First-principles data

Within EAM (force field), PtAu (space group No. 123) (superlattice period 3 + 3) is found to have a volume of 16.1 Å³ per atom.

Zr2PdPtSi4 (space group Pm) (1 + 1 superlattice) was studied in LAK (remark: doubtful: it includes the strain energy of another functional's geometry), where its formation energy equals -0.56 eV per atom.